DFT results

Within PBEsol, NbW3RuC5 (P3m1) is found to have a softest optical mode frequency at q = 0 (negative if unstable) of 95.67 1/cm, an ab-plane electron-phonon resistivity at 300 K of 28.80 μΩ cm, a phonon-limited electrical resistivity ρ_c at 300 K of 172.7 μΩ cm, a dimensionless electron–phonon coupling λ_el-ph of 0.230 and a 300 K electron mean free path of 6.729 nm. Within r²SCAN+D3(BJ)-ATM, Na2HfF6 (sodium hexafluorohafnate) (P-62m) is found to have a softest optical mode frequency at q = 0 (negative if unstable) of 68.17 1/cm, a ⟨ε_∞⟩ of 2.288, an isotropically averaged refractive index n(λ → ∞) of 1.513 and a double refraction (n_e − n_o) of 0.045. Within Stillinger-Weber (force field), CdZn2SSe2 (Cm) is found to have a softest optical mode frequency at q = 0 (negative if unstable) of 93.34 1/cm. Within MACE-MPA-0 (machine-learned potential), ZrCrN (P4/nmm) is found to have a softest optical mode frequency at q = 0 (negative if unstable) of 122.5 1/cm. MgO2 (Pa-3) (-3% biaxial strain in the (001) plane) was studied in PBEsol, where its softest optical mode frequency at q = 0 (negative if unstable) equals 205.9 1/cm. Within HSE12, intermetallic CaZrCo2 (P4/mmm) (remark: doubtful) is found to have a softest optical mode frequency at q = 0 (negative if unstable) of 114.1 1/cm. gamma-silicon nitride (Fd-3m) (biaxially strained by +1% in the (111) plane) was studied in non-SCC DFTB (tight binding), where its softest optical mode frequency at q = 0 (negative if unstable) equals -470.0 1/cm. the potassium palladium sulfide K2PdS2 (Cmc2_1) was studied in r2SCAN, where its softest optical mode frequency at q = 0 (negative if unstable) equals 24.27 1/cm.